Simulation summary

Compound  Space group  Case  Functional  Remark  Result
ZnCd3Br8  R-3m  -  HSE06  -  computed band gap energy E_g of the free-standing monolayer 4.61 eV
La2ScAlO6  P21/c  Zr on La's site  r2SCAN with HSE06 band edges  -  E_ZPL (hole capture, initial charge 0) 4.98 eV; lattice relaxation energy for hole capture by the 0 charge state 1.03 eV; average phonon energy ⟨ħω⟩ for hole trapping at a defect of charge 0 59 meV; HR factor S, lower limit (h⁺ capture, charge state 0) 17.4; classical barrier height E_b for nonradiative h⁺ capture at q = 0 3.80 eV; vertical emission energy for radiative hole capture by the 0 state 3.95 eV
Al2V3C(100) surface  P4132  half a plane of VC termination above Al  r2SCAN  -  surface energy 2.72 J m⁻²
Mg3HgSe4  Pmn21  interstitial Mg  r2SCAN+rVV10 with HSE06 band edges  further charges may be stable  zero-phonon line energy E_ZPL for capture of an electron by the defect with charge +2 1.32 eV; E_rel (e⁻ capture at q = +2) 1.27 eV
HP2-SiS2  P21/c  Ti-for-Si substitution, site 4e at 0.37 0.13 0.0  HSE06  further charges may be stable  E(0/-1) - E_VBM 2.68 eV; E_CBM - E(0/-1) 1.18 eV
SrPd2Cu3  P6/mmm  (10-11) surface, ending in half a plane of Pd over Cu  r2SCAN  -  work function Φ 4.22 eV
Al4Ir3Mn(011) surface  Pmmm  MnAl termination above IrAl  r2SCAN  -  work function Φ 3.81 eV
Cu2Rb3Cl7(110) surface  Ccce  Cl (out of RbCl2) termination above RbCl (out of RbCl2) and Cl, from the bulk band edges  HSE06  -  IP 7.52 eV
ZrFe6Ge6  P6/mmm  (10-10) surface, ending in 2 Ge over 4 Fe  r2SCAN  -  work function Φ 4.59 eV
NaVO2F2  P21  S on F's site, site 2a at 0.36 0.5 0.24, in the growth that favours it most  r2SCAN with HSE06 band edges  further charges may be stable  formation energy at the VBM for charge state +3 -4.01 eV; formation energy at the VBM for charge state +2 -1.92 eV; formation energy at the VBM for charge state +1 0.41 eV; formation energy at the VBM for charge state -1 6.34 eV
TiSn7O16  Immm  F on O's site, site 8l at 0 0.19 0.12  r2SCAN with HSE06 band edges  further charges may be stable  E(+1/0) - E_VBM 2.75 eV; E_CBM - E(+1/0) 0.63 eV
La4Bi2O  I4/mmm  (001) surface, ending in La over Bi  r2SCAN+rVV10  -  isotropic surface stress f (tensile positive) 2.3 N/m
InP  -  Cr migration by the interstitial mechanism, zinc-blende, charge +1, unpaired electrons: 5  RPA+ on HSE06's orbitals  -  energy barrier for migration in three dimensions 0.71 eV
ferroelectric orthorhombic HfO2  -  H at an interstitial site next to a Hf vacancy defect  HSE06  v_Hf–H_i(-5) may not be converged; v_Hf(-4) may not be converged; v_Hf can rearrange into a lower defect  complex binding energy (n-type limit, E_F = E_c, isolated defects minus complex) 0.16 eV
MoSc3O6(10-11) surface  R-3  half a plane of Mo termination above O  r2SCAN+U  -  empty surface state depth below E_C 0.70 eV; isotropic surface stress f (tensile positive) -0.3 N/m
VCaCl4  C2/m  -  r2SCAN+U+rVV10  -  magnetic moment 0.50 μB/atom
Ni9Y2La(01-12) surface  R-3m  3 Ni termination above Y  r2SCAN  -  surface energy 1.75 J m⁻²
GeF3(210) surface  Fm-3m  F termination above F and Ge2F2, from the bulk band edges  HSE06  -  IP 8.88 eV
Rh6La2B(100) surface  Fm-3m  Rh4B termination above La2Rh2  r2SCAN  -  work function Φ 5.09 eV
Ni4ZrSc5(100) surface  P4/mmm  ZrNi4 termination above 5 Sc and, on the other side, 5 Sc termination above ZrNi4  r2SCAN  -  mean E_surf 1.84 J m⁻²; isotropic part of the mean tensile surface stress 0.9 N/m
CoLuC2(100) surface  Amm2  half a plane of Lu termination above CoC2  r2SCAN  -  isotropic surface stress f (tensile positive) 0.5 N/m
SrFe2P2  I4/mmm  (101) surface, ending in P over Fe  r2SCAN  -  surface relaxation Δz of the outer P atoms (relative to the slab center, outward positive) -0.01 Å
TlHCO2  Pnna  N on O's site  r2SCAN with HSE06 band edges  -  E(+1/0) - E_VBM 0.99 eV; E_CBM - E(+1/0) 3.42 eV; E(0/-1) - E_VBM 1.82 eV; E_CBM - E(0/-1) 2.58 eV
MgSe2O5  Pbcn  -  r2SCAN  -  ΔE_hull 0.0 meV/atom; atomisation energy per atom 4.04 eV atom⁻¹; crystal density 4.06 g/cm^3
β-BiKS2  -  Bi on the S site, in the growth that favours it most  r2SCAN+rVV10 with HSE06 band edges  further charges may be stable  formation energy for E_F in the middle of the band gap 1.98 eV
BaRe2O8·H2O  P-1  (010) surface, ending in half a plane of O2H4 over O, from the bulk band edges  r2SCAN  -  IP 8.22 eV
D022 Al3Ti  -  dilute Cu solute  r2SCAN  it replaces Ti  solution energy E_sol at solute saturation 0.88 eV; ΔV -2.8 Å³ per solute atom
Ir2Nb5Ti(001) surface  P-4m2  half a plane of Ti termination above Nb2Ir  r2SCAN  -  isotropic surface stress f (tensile positive) 2.8 N/m
K2Sn2O3  I213  (110) surface, ending in half a plane of K2Sn2 over O, from the bulk band edges  r2SCAN  -  EA 0.47 eV
AgMg11Sr(010) surface  C2/m  half a plane of Mg termination above 2 Mg and 2 Mg  r2SCAN  -  surface relaxation Δz of the outer Mg atoms (relative to the slab center, outward positive) -0.09 Å
Zn2Ge3O8(110) surface  C2/m  O termination above O and Zn, from the bulk band edges  r2SCAN  -  EA 4.83 eV
InMg2LiSe4  Pmn21  Sn-for-In substitution  r2SCAN+rVV10 with HSE06 band edges  -  E_ZPL (hole capture, initial charge 0) 2.06 eV; lattice relaxation energy for hole capture by the 0 charge state 0.52 eV; average phonon energy ⟨ħω⟩ for hole trapping at a defect of charge 0 26 meV; HR factor S, lower limit (h⁺ capture, charge state 0) 19.8; classical barrier height E_b for nonradiative h⁺ capture at q = 0 1.15 eV; vertical emission energy for radiative hole capture by the 0 state 1.54 eV